DFT results

| formula | space group | system | theory | ²⁷Al C_Q [MHz] | net unpaired spin inside the atomic Voronoi polyhedron [electrons] |
|---|---|---|---|---|---|
| alpha-aluminium oxide | - | La_Al-Y_Al, charge -1, spin 1/2, about C1 symmetry, nucleus: Al with 6 O at 1.78 to 2.06 Å, 4.89 Å from the atom with the most spin | r2SCAN on HSE06 geometries | -13.2 | 0.008 |
| wurtzite aluminium nitride | P6_3mc | Mg_Al-Y_Al, charge +1, spin 1, about C1 symmetry, nucleus: Al with 4 N at 1.86 to 1.94 Å, 4.69 Å from the atom with the most spin | DD-PBE0 on HSE06 geometries | 9.35 | -0.001 |